First-principles data

Formula  Symmetry  System  Functional  Remark  Result
CrCo₃  -  slab cut parallel to the (0001) plane, approx. thickness 8 Å, Ir instead of the outermost Co  r²SCAN  doubtful: the cells may be in different spin or electronic states, so their differences needn't come from the stated change  N(E) within ~0.2 eV of E_F 0.857 states/eV per atom; spin polarization near the Fermi level -31.73 %; maximum local spin moment 2.311 μB
PdAu₃Sn₆  P2₁/c  (001) surface, 19.2-Å-thick slab  BEEF-vdW  doubtful  N(E) within ~0.2 eV of E_F 0.398 states/eV per atom
NbRh2Al3  P4/mmm  (110) surface, 6.2 Å film  PBEsol  -  N(E) within ~0.2 eV of E_F 0.742 states/eV per atom
YbAl₂Si₂  P-3m1  (11-20) surface, 12.4-Å-thick slab  r²SCAN  doubtful  N(E) within ~0.2 eV of E_F 1.419 states/eV per atom
Zr₂IrPtSi₂  Pmn2₁  (100) surface, 7.8-Å-thick slab  optB88-vdW  -  N(E) within ~0.2 eV of E_F 0.736 states/eV per atom
Hf₂Zn₂Ga  P4/mbm  -  PBEsol  -  N(E) within ~0.2 eV of E_F 0.471 states/eV per atom
Pt₂AuSn₄  -  slab cut parallel to the (0001) plane, ca. 9 Å thick, in the ordered crystal's own setting  WC  -  N(E) within ~0.2 eV of E_F 0.615 states/eV per atom
V₃Zn₃Al  P6₃/m  (0001) surface, 8.7-Å-thick slab  PBEsol  -  N(E) within ~0.2 eV of E_F 0.744 states/eV per atom